Simulation summary

Calculations on the dissociation of Mo(NH3)Br2* into MoBr2* and NH3* on Mo/N-terminated β-Mo2N(001) with rev-vdW-DF2 (remark: this method missed its lab check) yield a forward barrier E_a,fwd, referenced to the adsorbed reactant of 0.85 eV.